Calculated properties

formula & symmetry & functional & result \\
\hline
triclinic LaY$_3$Ru & P$\bar{1}$, triclinic & r²SCAN & per-atom electron population of the occupied La(5d) states 2.4; lanthanum 5d band centre (filled states only, Fermi level at zero) -1.44 eV; per-atom electron population of the occupied La(4f) states 0.2; lanthanum 4f band centre (filled states only, Fermi level at zero) -1.61 eV; per-atom electron population of the occupied Y(4d) states 1.9; yttrium 4d band centre (filled states only, Fermi level at zero) -1.33 eV \\
MnRhPtZn & F-43m & r2SCAN with spin–orbit coupling & anisotropy constant K 0.77 MJ/m³; magnetic anisotropy energy (MAE) 0.27 meV per magnetic atom \\